First-principles data

compound  symmetry  system  method  remark  result
Ca₂PtAu  No. 38  -  vdW-DF2  -  density of electronic states g(E) within roughly 0.2 eV on either side of the Fermi level 0.385 states/eV per atom; mean Fermi velocity ⟨vF⟩ 6.399 10⁵ m/s
CaCoNiGe₂  No. 119  -1% biaxial strain in the (001) plane  LDA  -  density of electronic states g(E) within roughly 0.2 eV on either side of the Fermi level 0.761 states/eV per atom; largest atomic spin magnetic moment 0.000 μ_B
Mg₃Sn₅  No. 47  -  LDA  doubtful  density of electronic states g(E) within roughly 0.2 eV on either side of the Fermi level 0.439 states/eV per atom
TaMo2B2  P4/mbm  +2.4% biaxial strain in the (001) plane, other dimensions held  HSE  -  density of electronic states g(E) within roughly 0.2 eV on either side of the Fermi level 0.415 states/eV per atom; strain energy 29.93 meV/atom; half-trace of the in-plane stress tensor (compression negative) 16.33 GPa
La₂InGa  No. 123  -  GGA-PBEsol  -  density of electronic states g(E) within roughly 0.2 eV on either side of the Fermi level 0.612 states/eV per atom; mean Fermi velocity ⟨vF⟩ 3.262 10⁵ m/s
ScMnPt₂  No. 123  -  r²SCAN  -  density of electronic states g(E) within roughly 0.2 eV on either side of the Fermi level 0.293 states/eV per atom; mean Fermi velocity ⟨vF⟩ 5.514 10⁵ m/s; spin polarization near the Fermi level -48.28 %; largest atomic spin magnetic moment 4.016 μ_B
Ru₃Pt₂Ag  No. 8  -1% biaxial strain in the (001) plane  GGA-PBEsol  -  density of electronic states g(E) within roughly 0.2 eV on either side of the Fermi level 1.093 states/eV per atom; strain energy 4.971 meV/atom; half-trace of the in-plane stress tensor (compression negative) -5.658 GPa
ScPtCuTl  No. 216  -  vdW-DF3-opt1  -  density of electronic states g(E) within roughly 0.2 eV on either side of the Fermi level 0.519 states/eV per atom; mean Fermi velocity ⟨vF⟩ 5.800 10⁵ m/s
Sc₆ZrNb  No. 25  -  SOGGA11  -  density of electronic states g(E) within roughly 0.2 eV on either side of the Fermi level 1.440 states/eV per atom
ZrTi₂MoZn₂  No. 65  -3% uniaxial strain along [001]  r²SCAN  -  density of electronic states g(E) within roughly 0.2 eV on either side of the Fermi level 0.845 states/eV per atom; strain energy 4.880 meV/atom; axial stress under uniaxial loading (tensile positive) -3.166 GPa
Mg₃Sc₂Co₂  No. 12  -2.4% uniaxial strain along [001]  LDA  -  density of electronic states g(E) within roughly 0.2 eV on either side of the Fermi level 0.694 states/eV per atom
Co2AlSi2  P-3m1  -2% biaxial strain in the (0001) plane  HLE17  -  density of electronic states g(E) within roughly 0.2 eV on either side of the Fermi level 0.262 states/eV per atom
iridium monoboride  No. 63  +1.5% biaxial strain in the (010) plane  GGA-PBEsol  -  density of electronic states g(E) within roughly 0.2 eV on either side of the Fermi level 0.112 states/eV per atom; strain energy 8.823 meV/atom; half-trace of the in-plane stress tensor (compression negative) 8.331 GPa
PtAg  No. 166  at 5 GPa  vdW-DF-cx  -  density of electronic states g(E) within roughly 0.2 eV on either side of the Fermi level 0.692 states/eV per atom; mean Fermi velocity ⟨vF⟩ 5.232 10⁵ m/s
FePd6Sb  P4/mmm  -  GGA-PBEsol  -  density of electronic states g(E) within roughly 0.2 eV on either side of the Fermi level 0.702 states/eV per atom; spin polarization near the Fermi level -44.82 %; largest atomic spin magnetic moment 3.345 μ_B
Ti₂Zr₂O  No. 123  +1.6% biaxial strain in the (110) plane  OFR2  -  density of electronic states g(E) within roughly 0.2 eV on either side of the Fermi level 1.020 states/eV per atom; strain energy 6.226 meV/atom; half-trace of the in-plane stress tensor (compression negative) 3.968 GPa
Am₂O₂BrCl  No. 99  +1% biaxial strain in the (100) plane  GGA-PBEsol  doubtful  density of electronic states g(E) within roughly 0.2 eV on either side of the Fermi level 1.659 states/eV per atom; spin polarization near the Fermi level 100 %
ScPd3B  Pm-3m  -  GGA-PBEsol  -  density of electronic states g(E) within roughly 0.2 eV on either side of the Fermi level 0.739 states/eV per atom; isotropic shear modulus μ (Hill approximation) 21.85 GPa; VRH-averaged elastic modulus E 62.88 GPa; C11 282.4 GPa; C12 117.5 GPa; C44 4.86 GPa
Sn₂C₃  No. 160  at 2 GPa  SCAN  -  density of electronic states g(E) within roughly 0.2 eV on either side of the Fermi level 0.163 states/eV per atom
La₂Cu₂AlInGa₄  No. 25  +1.5% biaxial strain in the (100) plane  WC+SOC  -  density of electronic states g(E) within roughly 0.2 eV on either side of the Fermi level 0.295 states/eV per atom
Li₂CaAg₂As₂  No. 166  -  WC  -  density of electronic states g(E) within roughly 0.2 eV on either side of the Fermi level 0.103 states/eV per atom
Ag₉Li  No. 47  on the lattice of Ag9Cu  MGGAC  doubtful: the k-mesh, or the interpolation on it, may be too coarse  density of electronic states g(E) within roughly 0.2 eV on either side of the Fermi level 0.253 states/eV per atom
Fe₅CoNi  No. 160  -  GGA-PBEsol  doubtful: the cells may be in different spin or electronic states, so their differences needn't come from the stated change  density of electronic states g(E) within roughly 0.2 eV on either side of the Fermi level 1.370 states/eV per atom; spin polarization near the Fermi level -10.45 %; largest atomic spin magnetic moment 1.446 μ_B
Ru4CuAl5  P4/mmm  +3% uniaxial strain along [100]  GGA-PBEsol  -  density of electronic states g(E) within roughly 0.2 eV on either side of the Fermi level 0.600 states/eV per atom; strain energy 6.317 meV/atom; axial stress under uniaxial loading (tensile positive) 5.273 GPa